First-principles data

compound  case  theory  remark  decadic logarithm of the rate constant for the forward step in s⁻¹ at 250 °C
amorphous HfO2 with 6.7 OH/nm²  reaction C3H4F3S* → C3H3F3 + S* + H* at a full inhibitor layer of CF3C2H4SH (bound by CF3C2H4SH + OH* → C3H4SF3* + H2O; 3.3 per nm²), cell footprint 1.19 nm²  transition-state theory on HSE06-D3(BJ)//r2SCAN+rVV10  r2SCAN+rVV10 missed its lab check on layers' densities and losses; one patch of a glass that a learned potential made; with estimated vibrations  -6.2